Calculated properties

Q: What does a fit to the RPA's screening (on r²SCAN's bands) give for alpha-AgSbS2 (C2/c)?
A: The range-separation parameter μ is 1.26 Å⁻¹.

Q: What does a fit to the RPA's screening (on r²SCAN's bands) give for Cs2P3 (No. 69)?
A: The range-separation parameter μ is 1.15 Å⁻¹.

Q: What does a fit to the RPA's screening (on r²SCAN's bands) give for Li4NF (No. 125)?
A: The range-separation parameter μ is 1.22 Å⁻¹.

Q: What does a fit to the RPA's screening (on r²SCAN's bands) give for BaGaSiH (No. 164)?
A: The range-separation parameter μ is 1.20 Å⁻¹.

Task: estimate the a fit to the RPA's screening (on r²SCAN's bands) result for Ba2InS3Br (No. 38).
Answer: range-separation parameter μ 1.22 Å⁻¹

Q: What does a fit to the RPA's screening (on r²SCAN's bands) give for Ba2SiP4 (No. 122)?
A: The range-separation parameter μ is 1.22 Å⁻¹.

Task: estimate the a fit to the RPA's screening (on r²SCAN's bands) result for Cs2Se (I4/mmm).
Answer: range-separation parameter μ 1.08 Å⁻¹

Task: estimate the a fit to the RPA's screening (on r²SCAN's bands) result for thallium lead iodide (TlPbI3) (No. 63).
Answer: range-separation parameter μ 1.12 Å⁻¹